DFT results

Within MACE-MPA-0 (machine-learned potential), BaAu3Ga2 (space group P6/mmm) is found to have an energy of formation of -0.47 eV/atom.

Within RS-DDH, CsSbCl6 (space group R-3) (ε_biax = -2.4% in the (0001) plane) is found to have a theoretical band gap of 4.73 eV.

Ag3As11 (space group Cm) (ε_biax = -2% in the (001) plane) was studied in DFT (r2SCAN) (remark: without LO-TO splitting), where its top optical phonon equals 275 cm-1.

K4IClBr2 (space group I-4) was studied in WC (remark: doubtful), where its hole mass (harmonic mean over directions) equals 8.535 m_e.

Within HSE06+D3, C3H12GaN (space group R3m) is found to have a theoretical smallest direct gap of 6.997 eV.

Au4AgSn3 (space group Pmm2) (under uniaxial strain of +2% in the [001] direction) was studied in PET-OMat-S (machine-learned potential), where its volume equals 23.2 Å³/atom.

ordered GaP0.5As0.5 (space group P3m1) (shear strain of +3.38% between the [11-20] and [1-100] directions) was studied in MACE-MPA-0+D3(BJ) (machine-learned potential), where its lowest optical phonon at the zone centre (negative if imaginary) equals 39.88 cm⁻¹.

GeSnS3Te (space group P3m1) (ε_biax = -0.5% in the (0001) plane) was studied in r2SCAN+rVV10, where its density of states within about 0.2 eV of the Fermi level equals 0.277 states/eV per atom.